| Crystal | Symmetry | System | Method | Electron affinity (EA) [eV] |
|---|---|---|---|---|
| monoclinic PbCdI4 | C2/m, monoclinic | atomically thin sheet, 1-layer | vdW-DF-cx | 3.8 |